Computed values

| Crystal | Symmetry | Functional | Energy of mixing ΔE_mix (reference states: Zn2SeTe and Hg2SeTe, both in space group P3m1) [meV per atom] |
|---|---|---|---|
| Hg7ZnSe4Te4 | P3m1, trigonal | DFT (r2SCAN) | 8.783 |